DFT results

Calculations on an O atom (bonded to 3 In and 1 Zn; 3.86 Å from the defect) at an O vacancy (charge 0; the missing O was bonded to 2 In and 2 Zn; nearest metals In at 1.3 Å, Zn at 2.1 Å, In at 2.4 Å, Zn at 3.1 Å and Zn at 3.1 Å) in a-In–Ga–Zn–O with cation ratio In:Ga:Zn = 2:1:3 with DFT (r2SCAN) (remark: such values missed their lab check; a learned potential made the glass) yield a ¹⁷O C_Q of 3.49 MHz and a ηQ of 0.69.
Calculations on an O atom (bonded to 3 Ga; 2.95 Å from the defect) at an O vacancy holding two H (charge 0; as two H on metals; the missing O was bonded to 2 In and 2 Ga; nearest metals Ga at 2.0 Å, Ga at 2.0 Å, In at 2.6 Å, In at 2.6 Å and Ga at 3.5 Å) in amorphous indium gallium oxide with an atomic In:Ga ratio of 2:1 with DFT (r2SCAN) (remark: such values missed their lab check; a learned potential made the glass) yield a ¹⁷O C_Q of 7.16 MHz and a ηQ of 0.45.
With HSE06 on r2SCAN geometries, we obtain for an O atom (bonded to 3 In and 1 Zn; 2.48 Å from the defect) at an O vacancy (charge +2; the missing O was bonded to 1 In, 1 Ga and 2 Zn; nearest metals Ga at 2.3 Å, Zn at 2.3 Å, Zn at 2.5 Å, In at 2.6 Å and Zn at 3.1 Å) in a-In–Ga–Zn–O with cation ratio In:Ga:Zn = 3:2:1 (remark: such values missed their lab check; a learned potential made the glass) a ¹⁷O C_Q of -2.07 MHz.
Calculations on an O atom (bonded to 1 In and 2 Ga at 1.82 to 2.07 Å) in amorphous indium gallium oxide with an atomic In:Ga ratio of 1:2 (non-defective cell, melt-quench realization 8) with r2SCAN with semicore states (remark: such values missed their lab check; a learned potential made the glass) yield a ¹⁷O C_Q of 5.56 MHz.
With HSE06 on r2SCAN geometries, we obtain for an O atom (bonded to 1 In and 2 Ga; 2.99 Å from the defect) at an O vacancy holding one H (charge -1; as H on metal; the missing O was bonded to 2 Ga and 2 Zn; nearest metals Ga at 1.6 Å, Zn at 1.7 Å, Zn at 2.0 Å, Ga at 2.5 Å and Zn at 3.4 Å) in a-InGaZnO4 obtained at a quenching rate of 3 K ps⁻¹ (remark: such values missed their lab check; a learned potential made the glass; it may ionize in a larger cell; metals trap two of the electrons, and in HSE06 such forms are almost never as stable as charge +1) a ¹⁷O C_Q of 5.28 MHz.
Calculations on an O atom (bonded to 1 In, 1 Ga and 1 Zn; 3.45 Å from the defect) at interstitial H (charge -1; as a hydroxyl; nearest metals Ga at 2.3 Å, Zn at 2.5 Å, Ga at 2.5 Å, Ga at 2.8 Å and Zn at 3.0 Å) in a-In–Ga–Zn–O with cation ratio In:Ga:Zn = 1:1:2 with DFT (r2SCAN) (remark: such values missed their lab check; a learned potential made the glass; metals trap two of the electrons, and in HSE06 such forms are almost never as stable as charge +1; includes a lasting rearrangement of the glass) yield a ¹⁷O C_Q of 5.33 MHz and a ηQ of 0.42.
With LAK on r2SCAN geometries, we obtain for an O atom (bonded to 4 In; 3.49 Å from the defect) at interstitial H (charge -1; as a hydroxyl; nearest metals Zn at 2.4 Å, In at 2.6 Å, In at 2.7 Å, Zn at 2.8 Å and In at 2.9 Å) in amorphous indium zinc oxide with an atomic In:Zn ratio of 2:1 (remark: such values missed their lab check; a learned potential made the glass; it may ionize in a larger cell; metals trap two of the electrons, and in HSE06 such forms are almost never as stable as charge +1; includes a lasting rearrangement of the glass) a ¹⁷O C_Q of -2.39 MHz.
With LAK on r2SCAN geometries, we obtain for an O atom (bonded to 1 In, 1 Ga and 1 Zn; to 1 In, 2 Ga and 1 Zn without the defect; 3.81 Å from the defect) at interstitial H (charge -1; as a hydroxyl; nearest metals Ga at 2.5 Å, Ga at 2.6 Å, In at 2.8 Å, Ga at 2.8 Å and Ga at 3.6 Å) in a-In–Ga–Zn–O with cation ratio In:Ga:Zn = 1:4:1 (remark: such values missed their lab check; a learned potential made the glass; metals trap two of the electrons, and in HSE06 such forms are almost never as stable as charge +1; the sign means little, as η is near 1) a ¹⁷O C_Q of -4.36 MHz.
With LAK on r2SCAN geometries, we obtain for an O atom (bonded to 2 In and 2 Ga at 1.86 to 2.29 Å) in a-In–Ga–Zn–O with cation ratio In:Ga:Zn = 2:3:1 (non-defective cell, melt-quench realization 7) (remark: such values missed their lab check; a learned potential made the glass) a ¹⁷O C_Q of 3.24 MHz.
With DFT (r2SCAN), we obtain for an O atom (bonded to 3 In; 2.44 Å from the defect) at interstitial H (charge -1; as H on metal; nearest metals Zn at 1.6 Å, In at 1.9 Å, In at 2.3 Å, Zn at 3.0 Å and Zn at 3.5 Å) in a-In–Ga–Zn–O with cation ratio In:Ga:Zn = 3:1:1 (remark: such values missed their lab check; a learned potential made the glass; usually not the lowest form at this charge) a ¹⁷O C_Q of 3.67 MHz and a ηQ of 0.29.
Calculations on an O atom (bonded to 1 In and 3 Zn; 2.77 Å from the defect) at interstitial H (charge -1; as a hydroxyl; nearest metals Zn at 2.3 Å, Zn at 2.4 Å, Zn at 2.4 Å, In at 2.7 Å and Zn at 2.8 Å) in amorphous indium zinc oxide with an atomic In:Zn ratio of 1:3 with LAK on r2SCAN geometries (remark: such values missed their lab check; a learned potential made the glass; it may ionize in a larger cell; metals trap two of the electrons, and in HSE06 such forms are almost never as stable as charge +1; includes a lasting rearrangement of the glass) yield a ¹⁷O C_Q of 2.89 MHz.
With DFT (r2SCAN), we obtain for an O atom (bonded to 3 In; 3.25 Å from the defect) at interstitial H (charge +1; as a hydroxyl; nearest metals In at 2.6 Å, In at 2.8 Å, In at 2.9 Å, In at 2.9 Å and In at 3.1 Å) in amorphous indium zinc oxide with an atomic In:Zn ratio of 5:1 (remark: such values missed their lab check; a learned potential made the glass) a ¹⁷O C_Q of 3.81 MHz and a ηQ of 0.38.
With DFT (r2SCAN), we obtain for an O atom (bonded to 4 In; 2.40 Å from the defect) at an O vacancy (charge +2; the missing O was bonded to 4 In; nearest metals In at 2.2 Å, In at 2.3 Å, In at 2.4 Å, In at 2.8 Å and Zn at 3.2 Å) in amorphous indium zinc oxide with an atomic In:Zn ratio of 1:1 (remark: such values missed their lab check; a learned potential made the glass) a ¹⁷O C_Q of 0.89 MHz and a ηQ of 0.40.
With LAK on r2SCAN geometries, we obtain for an O atom (bonded to 3 In; to 4 In without the defect; 1.44 Å from the defect) at interstitial H (charge -1; as a hydroxyl; nearest metals In at 2.5 Å, In at 2.7 Å, In at 2.8 Å, In at 2.9 Å and In at 2.9 Å) in amorphous In2O3 (remark: such values missed their lab check; a learned potential made the glass; it may ionize in a larger cell; metals trap two of the electrons, and in HSE06 such forms are almost never as stable as charge +1; includes a lasting rearrangement of the glass) a ¹⁷O C_Q of 2.99 MHz.
With HSE06 on r2SCAN geometries, we obtain for an O atom (bonded to 3 Ga and 1 Zn; 3.75 Å from the defect) at interstitial H (charge -1; as a hydroxyl; nearest metals Ga at 2.4 Å, Zn at 2.5 Å, Zn at 2.6 Å, Zn at 2.6 Å and Ga at 2.7 Å) in amorphous gallium zinc oxide with an atomic Ga:Zn ratio of 2:1 (remark: such values missed their lab check; a learned potential made the glass; metals trap two of the electrons; includes a lasting rearrangement of the glass) a ¹⁷O C_Q of -2.59 MHz.
Calculations on an O atom (bonded to 1 Ga and 2 Zn; 3.60 Å from the defect) at an O vacancy holding one H (charge +1; as H on metal; the missing O was bonded to 1 Ga and 3 Zn; nearest metals Ga at 1.9 Å, Zn at 2.0 Å, Zn at 2.5 Å, Zn at 2.6 Å and Zn at 3.5 Å) in amorphous gallium zinc oxide with an atomic Ga:Zn ratio of 1:2 with HSE06 on r2SCAN geometries (remark: such values missed their lab check; a learned potential made the glass) yield a ¹⁷O C_Q of 4.73 MHz.